Calculated properties

Crystal & Method & Remark & Shortest interfacial Ti–Si bond, adsorbate Ti to surface Si [Å] & Nearest-neighbor distance from adsorbate Ti to surface Ti [Å] & Shortest interfacial C–Ti bond, adsorbate C to surface Ti [Å] & Shortest interfacial H–Ti bond, adsorbate H to surface Ti [Å] & d_max(C-C) within the adsorbate [Å] & Maximum Ti–C bond distance in the adsorbate [Å] \\
\hline
TiCp2 adsorbed on Si/Ti-terminated C54-TiSi2(131) (axes a < b < c) & rev-vdW-DF2 & an adsorbate's ring lies on the surface, and has nearly left its metal & 2.53 & 2.92 & 2.40 & 2.09 & 1.44 & 2.48 \\